Calculated properties

| crystal | space group | case | method | remark | result |
|---|---|---|---|---|---|
| rhombohedral Sn<sub>3</sub>Si<sub>2</sub> | R-3m, #166 | at 1 GPa | GGA-PBEsol | - | density of states within about 0.2 eV of the Fermi level 0.075 states/eV per atom |
| Ba2TlSbO6 | R-3 | - | GGA-PBEsol | doubtful | static dielectric constant 24.8 |
| O3-NaScO<sub>2</sub> | R-3m, #166 | - | TASK | - | median energy of the optical transitions 9.523 eV |
| tetragonal CaNi<sub>2</sub>Sb<sub>2</sub>O<sub>4</sub>Se<sub>2</sub> | I4/mmm, #139 | +2.4% uniaxial strain along [110], other dimensions held | r2SCAN+rVV10 | - | mean distance to the nearest neighbour 2.204 Å; shortest distance from O to its first shell of neighbours 2.092 Å; longest distance from O to its first shell of neighbours 2.092 Å |
| triclinic Mg<sub>2</sub>ZnCdO<sub>4</sub> | P-1, #2 | - | HSE | - | median energy of the optical transitions 10.55 eV |
| monoclinic Ca<sub>2</sub>RhAlO<sub>6</sub> | C2/m, #12 | - | OFR2 | - | magnetic moment 0.18 μB per atom |
| cubic Laves phase HfNi<sub>2</sub> | - | - | WC | - | calculated band gap 0.00 eV |
| orthorhombic CuZnGa<sub>2</sub> | Cmcm, #63 | - | DFT-LDA | - | density of states within about 0.2 eV of the Fermi level 0.255 states/eV per atom |
| rhombohedral AgZnSeH | R-3m, #166 | - | PBEsol+D3(BJ) | - | volume 15.3 Å³ per atom |
| AgCu4NiSn2 | Pmm2 | -2% uniaxial strain along [010] | MACE-MPA-0 (machine-learned potential) | - | volume 14.9 Å³ per atom |
| ScGaO3 | C2/c | - | SCAN | - | hole mass (harmonic mean over directions) 2.292 m_e |
| monoclinic C<sub>2</sub>H<sub>9</sub>N<sub>4</sub>O<sub>4</sub>As | Cc, #9 | on the lattice of C2H9N4O4P | r2SCAN+rVV10 | doubtful | electron effective mass 3.44 electron masses |
| Fe3PtNi4 | C2/m | -3% biaxial strain in the (010) plane | TM | - | density of states within about 0.2 eV of the Fermi level 0.654 states/eV per atom; spin polarisation near the Fermi level -51.39 %; largest spin moment on one atom 2.803 μB |
| monoclinic Bi<sub>4</sub>Sc<sub>4</sub>Se<sub>8</sub>TeS<sub>3</sub> | Pm, #6 | - | HSE06+D3(BJ) | - | calculated smallest direct gap 1.398 eV |
| orthorhombic VTe (vanadium monotelluride) | Cmcm, #63 | +1% biaxial strain in the (001) plane | HSE12s | - | magnetic moment 0.00 μB per atom |
| monoclinic In<sub>3</sub>Al<sub>2</sub>PSb<sub>4</sub> | Cm, #8 | +1.5% shear strain between [010] and [001] | DD-RSH-CAM | - | calculated smallest direct gap 0.776 eV |